formula  space group  theory  volume [Å³/atom]
Hf2MnAl3  R-3m  r²SCAN  16.9
ScZr  Pnma  r²SCAN  23.9
Ca6Pt2In  Immm  r²SCAN  28.9
TiNbTe4  P2/m  r²SCAN+rVV10  27.2
Na4SbO5  I4  r²SCAN  12.8
Mn4(PO4)3  Cc  r²SCAN+U  11.8
Cs2SnBrCl3  I4mm  r²SCAN+rVV10  37.9
CaMg2BiN  P4/mmm  r²SCAN  19.1